α-Al$_{2}$O$_{3}$ (space group R$\bar{3}$c, rhombohedral), C$_{Al}$–C$_{Al}$ center, charge +2, atom: C with 3 O at 1.27 to 1.32 Å, part of the defect by PBEsol ΔSCF on r²SCAN geometries (remark: such values missed their lab check; less sure, as charge may have moved towards the hole) → C 1s core-level shift with respect to C_Al in the +1 charge state 0.12 eV
amorphous HfO$_{2}$ with a surface OH density of 6.7 nm⁻², C atom (bonded to H, O and 2 C) of intact adsorbed AlMe2(OiPr), adsorbate coverage of 0.84 per nm² by r²SCAN ΔSCF on r²SCAN+rVV10 geometries (remark: not checked against measurements; one small patch, and a learned potential made the glass) → shift in carbon 1s binding energy from that of carbon bonded to H, O and 2 C in an isolated AlMe2(OiPr) molecule -1.11 eV, initial-state part of the C 1s shift (relative to C bonded to H, O and 2 C in gaseous AlMe2(OiPr)) 0.07 eV, final-state (screening) part of the C 1s shift (relative to C bonded to H, O and 2 C in gaseous AlMe2(OiPr)) -1.18 eV
4H-SiC with SiO$_{2}$ films on its polar faces (model 3), C atom (bonded to 4 Si at 1.82 to 1.87 Å; 2.6 Å from the defect's centre; 1.5 Å into the 4H-SiC from the interface at the Si face (0001) of 4H-SiC) at a C dangling bond (backed by three Si, a C adatom on the hollow site) (charge 0; spin moment 1 μB; 0.4 Å into the amorphous SiO2 from the interface at the Si face (0001) of 4H-SiC) in a stack by r²SCAN ΔSCF on HSE06 geometries (remark: atoms' shifts narrowly missed their lab check; one small model of the interface; the mean of any spin-split line) → defect-induced shift in the C 1s binding energy of the same atom 0.05 eV
bare RuAl(110), C atom (bonded to 3 H and C; C-C 1.52 Å) of intact adsorbed GaEt3, coverage 1.00 per nm² by r²SCAN ΔSCF on r²SCAN+rVV10 geometries (remark: not checked against measurements; partly dissociated, with a bond stretched by over 18%; at best metastable, as a reacted form is lower) → ΔBE (C 1s, adsorbate-free surface WF added) vs. C bonded to 3 H and C in TEGa gas -1.17 eV, initial-state part of the C 1s shift (relative to C bonded to 3 H and C in gaseous GaEt3, after adding the adsorbate-free surface's work function) 1.51 eV, final-state (screening) part of the C 1s shift (relative to C bonded to 3 H and C in gaseous GaEt3, after adding the adsorbate-free surface's work function) -2.68 eV
hydroxylated wurtzite ZnO(0001), with 5.6 bridging OH per nm², C atom (in C5H7O2; bonded to H and 2 C) of reacted acetylacetone (enol) (split into C5H7O2 (on Zn) and H (on O)), coverage 0.92 per nm² by HSE06 ΔSCF on r²SCAN+rVV10 geometries (remark: not checked against measurements; the slab has an unscreened polarization field; other products may be lower) → C 1s BE shift (ref. C bound to H and 2 C in Hacac vapor) -2.25 eV
amorphous SiO$_{2}$ with a surface OH density of 4.1 nm⁻², C atom (in a molecule with no bond to the surface; bonded to 3 H and C) of intact adsorbed BuOH, adsorbate coverage of 0.69 per nm² by r²SCAN ΔSCF on r²SCAN+rVV10 geometries (remark: not checked against measurements; one small patch, and a learned potential made the glass; the surface is metastable, as it has a lower form) → core-level C 1s binding-energy shift (relative to C bonded to 3 H and C in gaseous BuOH) -0.99 eV, initial-state part of the C 1s shift (relative to C bonded to 3 H and C in gaseous BuOH) -0.06 eV, final-state (screening) part of the C 1s shift (relative to C bonded to 3 H and C in gaseous BuOH) -0.93 eV
bare amorphous InGaZnO4, C atom (in C4H10Al; bonded to 2 H, C and Al; C-C 1.53 Å, C-Al 1.97 Å) of reacted AlEt3 (split into C4H10Al (on O) and C2H5 (on Ga)), coverage 0.86 per nm² by r²SCAN ΔSCF on r²SCAN+rVV10 geometries (remark: not checked against measurements; one small patch, and a learned potential made the glass; other products may be lower) → ΔBE(C 1s) vs. C bonded to 2 H, C and Al in AlEt3(g) -0.67 eV, initial-state part of the C 1s shift (relative to C bonded to 2 H, C and Al in gaseous AlEt3) 0.32 eV, final-state (screening) part of the C 1s shift (relative to C bonded to 2 H, C and Al in gaseous AlEt3) -0.99 eV
β-Si$_{3}$N$_{4}$(0001) (6.0 NH$_{2}$/nm², 6.0 NH/nm²), C atom (in C5H5Mg; bonded to H, 2 C and Mg; one of 2 alike) of the adsorbed product of the step N-H* + MgCp2 → N-Mg(C5H5)* + CpH, adsorbate coverage of 0.67 per nm² by r²SCAN ΔSCF on r²SCAN+rVV10 geometries (remark: not checked against measurements; the product may have lower forms) → chemical shift of the C 1s binding energy against C with H, 2 C and Mg neighbours in magnesocene vapour -2.23 eV, initial-state part of the C 1s shift (relative to C bonded to H, 2 C and Mg in gaseous MgCp2) -1.22 eV, final-state (screening) part of the C 1s shift (relative to C bonded to H, 2 C and Mg in gaseous MgCp2) -1.01 eV
Si(100)-(2×1):H,OH with one of each on every dimer and all OH along the same edge of the row, C atom (in CHF2; bonded to H and 2 F, and to O of the surface) of reacted CF2 (turned into CHF2 (with H from the slab, on O)), adsorbate coverage of 0.85 per nm² by HSE06 ΔSCF on r²SCAN+rVV10 geometries (remark: not checked against measurements; other products may be lower; less sure, as electrons probably drifted into a level that the hole pulls down) → C 1s core-level shift with respect to C bound to 2 F atoms in gaseous CF$_{2}$ -3.00 eV
p(2×2) asymmetric-dimer reconstruction of clean Ge(100), C atom (in CH3AlCl; bonded to 3 H and Al) of reacted AlMe2Cl (split into CH3AlCl (on Ge) and CH3 (on Ge)), adsorbate coverage of 0.78 per nm² by PBEsol ΔSCF on r²SCAN+rVV10 geometries (remark: not checked against measurements; other products may be lower) → shift in C 1s binding energy from that of C bonded to 3 H and Al in gas-phase dimethylaluminum chloride (DMAC) -2.17 eV
(2×2)-O_hcp/Ru(0001) at θ_O = 0.25, C atom (in C3H9Si; bonded to 3 H and Si; one of 3 alike) of reacted SiMe3Cl (split into C3H9Si (on O) and Cl (on Ru)), adsorbate coverage of 0.99 per nm² by RPBE ΔSCF on r²SCAN+rVV10 geometries (remark: not checked against measurements; other products may be lower) → C 1s XPS chemical shift vs. C bonded to 3 H and Si in TMCS vapor with the work function of the adsorbate-free surface added -1.14 eV
bare, unpassivated NiSi(010) (space group No. 62, Pnma setting, b shortest), C atom (in C4H10Al; bonded to 3 H and C; one of 2 alike) of reacted AlEt3 (split into C4H10Al (on Ni) and C2H5 (on Si)), adsorbate coverage of 0.89 per nm² by r²SCAN ΔSCF on r²SCAN+rVV10 geometries (remark: not checked against measurements; the thin slab distorts; the surface is metastable, as it has a lower form; other products may be lower) → core-level C 1s binding-energy shift (relative to C bonded to 3 H and C in gaseous AlEt3, after adding the adsorbate-free surface's work function) -1.14 eV, initial-state part of the C 1s shift (relative to C bonded to 3 H and C in gaseous AlEt3, after adding the adsorbate-free surface's work function) 0.56 eV, final-state (screening) part of the C 1s shift (relative to C bonded to 3 H and C in gaseous AlEt3, after adding the adsorbate-free surface's work function) -1.70 eV
bare AlN(10-10), C atom (bonded to 3 H and In) of intact adsorbed InMe3, coverage 1.08 per nm² by r²SCAN ΔSCF on r²SCAN+rVV10 geometries (remark: not checked against measurements; partly dissociated, with a bond stretched by over 18%; at best metastable, as a reacted form is lower) → C 1s XPS chemical shift vs. gas-phase In(CH3)3 (C bonded to 3 H and In) -0.20 eV, initial-state part of the C 1s shift (relative to C bonded to 3 H and In in gaseous InMe3) 1.01 eV, final-state (screening) part of the C 1s shift (relative to C bonded to 3 H and In in gaseous InMe3) -1.21 eV
adsorbate-free W(110), C atom (bonded to H and 2 O, and to W of the surface) of intact adsorbed HCOOH, adsorbate coverage of 0.88 per nm² by RPBE ΔSCF on r²SCAN+rVV10 geometries (remark: not checked against measurements) → C 1s CLS after adding the surface's pre-adsorption work function (ref. C bonded to H and 2 O in HCOOH gas) -4.41 eV
adsorbate-free Cu(111), C atom (bonded to 3 H and N; one of 2 alike) of intact adsorbed HNMe2, adsorbate coverage of 1.14 per nm² by PBEsol ΔSCF on r²SCAN+rVV10 geometries (remark: not checked against measurements) → core-level C 1s binding-energy shift (relative to C bonded to 3 H and N in gaseous HNMe2, after adding the adsorbate-free surface's work function) -0.79 eV
bare TiN(100), C atom (bonded to 3 H and C) of intact adsorbed MeCHO, coverage 0.86 per nm² by RPBE ΔSCF on r²SCAN+rVV10 geometries (remark: not checked against measurements; the hole is probably overscreened in this small cell) → core-level C 1s binding-energy shift (relative to C bonded to 3 H and C in gaseous MeCHO, after adding the adsorbate-free surface's work function) -3.82 eV